Computed values

The reaction Al* + 3 F* + NH3(g) → Al vacancy + AlF3(NH3)(g) at a top Al atom (originally bonded to 3 O and 3 F) on fluorinated α-phase Al₂O₃(0001) with 15.3 F per square nanometre (in-plane supercell area: 1.37 nm2) was studied in HSE06-D3(BJ)//r2SCAN+rVV10 (remark: not checked against measurements), where its overall reaction energy, normalized per atom removed equals 2.79 eV.

Within rev-vdW-DF2//r2SCAN+rVV10, the reaction Al* + 3 F* + C2H6(g) → Al vacancy + AlF2(C2H5)(g) + HF(g) at a top Al atom (originally bonded to 5 F) on glassy AlF₃ (in-plane supercell area: 1.39 nm2) (remark: r2SCAN+rVV10 missed its lab check on which materials etch; one site of one small amorphous model) is found to have an overall reaction energy, normalized per atom removed of 5.44 eV.